Computed values

Within r²SCAN+U, with HSE06's ε∞, Al19CrO30 (space group P1) is found to have a highest vibration at Γ, with the longitudinal shift of 902 cm⁻¹ and a width of negative permittivity between 770 and 1250 cm⁻¹ of 98 cm⁻¹.

monoclinic Cu2Ge3O8 (space group No. 12) was studied in r²SCAN+U, with HSE06's ε∞, where its highest vibration at Γ, with the longitudinal shift equals 756 cm⁻¹ and its static birefringence equals 0.45.

Within r²SCAN+U, with HSE06's ε∞, manganese titanate-II is found to have a highest vibration at Γ, with the longitudinal shift of 788 cm⁻¹ and a static birefringence of 0.94.

Within PBEsol+U, MnZrF6 (space group R-3) is found to have a highest vibration at Γ, with the longitudinal shift of 634 cm⁻¹, a largest principal refractive index of 1.47 and a largest principal Born charge of Zr of 4.64 e.

orthorhombic FeV3O8 (iron vanadium oxide) (space group No. 38) was studied in r²SCAN+U, with HSE06's ε∞, where its highest vibration at Γ, with the longitudinal shift equals 910 cm⁻¹ and its largest principal refractive index equals 2.61.

Within r²SCAN+U, with HSE06's ε∞, monoclinic CaFeSbO5 (space group No. 15) is found to have a highest vibration at Γ, with the longitudinal shift of 817 cm⁻¹ and a static birefringence of 1.15.

orthorhombic Gd5Sc3O12 (gadolinium scandium oxide) (space group No. 24) was studied in r²SCAN, with HSE06's ε∞, where its highest vibration at Γ, with the longitudinal shift equals 646 cm⁻¹.

Within r²SCAN, with HSE06's ε∞, hexagonal gadolinium metaborate (GdB3O6) (space group No. 188) is found to have a highest vibration at Γ, with the longitudinal shift of 1533 cm⁻¹.